compound	symmetry	case	theory	local magnetic moment of the topmost Mn atoms [μB]
K$_{2}$Mn(SO$_{4}$)$_{2}$·2H$_{2}$O	P$\bar{1}$	(103) facet, outermost layer O$_{4}$H, subsurface OH	r2SCAN+U	4.17